* In5N2As2Sb (R3m, no. 160): EV93 computed Eg 0.00 eV